First-principles data

interstitial H near the interface of amorphous Al2O3 on SnO(001), 0.0 Å into the SnO from interface 1, bonded to 1 O at charge +1, bonded to 1 Sn at charge -1 | r2SCAN+rVV10 (remark: one site in one model; one charge is only metastable; includes a wider rearrangement of the stack; the same calculation in HSE06 missed its lab check) | transition level above valence band of SnO (+1/-1) 0.23 eV